| formula | space group | theory | result |
|---|---|---|---|
| MgPd2Zn2 | P4/mbm | r²SCAN | orbital-resolved DOS at EF for Pd 4d (eV⁻¹ per Pd atom) 0.13; orbital-resolved DOS at EF for Zn 3d (eV⁻¹ per Zn atom) 0.007 |
| Li6AuCd5 | Immm | r²SCAN | orbital-resolved DOS at EF for Au 5d (eV⁻¹ per Au atom) 0.042; orbital-resolved DOS at EF for Cd 4d (eV⁻¹ per Cd atom) 0.004 |